Simulation summary

formula	space group	case	theory	remark	result	experiment
Ir	Fm-3m	(111) cleavage through a layer of substitutional Mo on Ir sites, Γ_Mo = 3.91 nm⁻² (1 per 4 primitive 2D cells), cell charge q = 0, cut between atomic planes spaced by 2.22 Å, post-cleavage state with Mo on the geometry-optimized surface	DFT (r2SCAN)	-	WF (of the face with Mo) 5.38 eV	-
Y(11-20) surface	P6<sub>3</sub>/mmc	16.6 Å thick slab, relaxed (1×1) surface, cleaved between atomic layers 1.84 Å apart	DFT (r2SCAN)	a lower, probably false magnetic state was set aside	WF 3.03 eV	Y (hcp, P63/mmc): work function = 3.1 eV (polycrystal)
IrAl3	P63/mmc	(11-20) surface, Na3As-type structure, 17.1 Å slab, relaxed in the 1×1 cell, cut between atomic planes 2.13 Å apart, with Ir and Al outermost on both sides	DFT (r2SCAN)	-	WF 4.58 eV	-
Ru	P6<sub>3</sub>/mmc	(0001) cleavage through a layer of substitutional Ge on Ru sites, Γ_Ge = 3.95 nm⁻² (1 per 4 primitive 2D cells), cell charge q = 0, cut between atomic planes spaced by 2.13 Å, post-cleavage state with Ge on the geometry-optimized surface	DFT (r2SCAN)	r2SCAN probably overstates the clean faces' magnetism	WF (of the face with Ge) 4.69 eV	-
Rh	Fm-3m	(111) cleavage through a layer of substitutional V on Rh sites, Γ_V = 4.0 nm⁻² (1 per 4 primitive 2D cells), cell charge q = 0, cut between atomic planes spaced by 2.19 Å, post-cleavage state with V on the geometry-optimized surface	DFT (r2SCAN)	r2SCAN probably overstates the clean faces' magnetism	WF (of the face with V) 5.00 eV	-
TiN(1 1 3) surface	Fm-3m	Ti-terminated (111) terraces with unreconstructed steps, PBEsol-preferred edge termination at μ halfway between the pure-element limits, least-coordinated atom N with 3 neighbours, N-rich by 1.3 atoms per period relative to bulk plus terraces	LDA on rescaled PBEsol geometries	not checked against measurements	WF 4.80 eV	TiN (Fm-3m): work function = 3.74 eV
Co(30-31) surface	P6<sub>3</sub>/mmc	unreconstructed stepped surface, (10-10) terraces with closely spaced top two planes, PBEsol minimum-energy edge termination with 8-fold coordinated Co as its least coordinated atom	RPBE on rescaled PBEsol geometries	not checked against measurements	WF 4.53 eV	Co (hcp, P63/mmc): work function = 5 eV
TaN	P-6m2	(10-10) cleavage through a layer of substitutional Si on N sites, WC-type structure, 2.95 Si per nm² or 1 per 4 primitive cells of the plane, neutral cell, cut between atomic planes 1.70 Å apart, with N outermost on one side and Ta on the other, with Si on the relaxed surface after cleaving	DFT (r2SCAN)	r2SCAN probably overstates the clean faces' magnetism; the clean faces are a reconstruction, which may need heat to form	WF (of the face with Si, on the side cut with Ta outermost) 4.77 eV	-
CoSi<sub>2</sub>	Fm-3m	(111) cleavage through a layer of substitutional Al on Co sites, C1 fluorite type, Al density 2.05 nm⁻² (1/4 planar primitive cells), cell kept neutral, split between atomic planes 1.53 Å apart, Si as the outermost layer on each side, Al ending up on the relaxed post-cleavage surface	DFT (r2SCAN)	-	WF (of the face with Al) 4.57 eV	-
W(1 0 0) surface	Im-3m	non-reconstructed	LDA on rescaled PBEsol geometries	not checked against measurements	WF 4.42 eV	work function = 4.5 eV ((100) face)
compressively strained Ni(111), 3% biaxial	-	-	r2SCAN+rVV10	-	WF 5.09 eV	-